Computed values

At the TASK level, ordered GaSe0.75S0.25 (space group P6_3mc) (+2.4% (0001) biaxial strain) shows a computed minimum direct energy gap of 1.769 eV. According to DD-r2SCANH, ordered Sc0.4Al0.6N (space group Imm2) has a computed VBM–CBM gap of 4.50 eV. According to revPBE0, ordered LiMg0.5Cd0.5P (space group P-4m2) has a computed VBM–CBM gap of 2.83 eV. According to HSE, Hf3ScTi2 (space group Amm2) has an E_f of 0.04 eV per atom.